Computed values

NbTiK₂O₆ (No. 225) / MACE-MPA-0 (machine-learned potential) / shear modulus (Hill average) 85.74 GPa / Young's modulus (Hill average) 216.9 GPa / elastic constant C11 299.8 GPa / elastic constant C12 80.85 GPa / elastic constant C44 72.77 GPa / Poisson's ratio (Hill average) 0.265
InTlNa₂Br₄ (No. 10) / LDA / lowest optical phonon at the zone centre (negative if imaginary) 26.96 cm⁻¹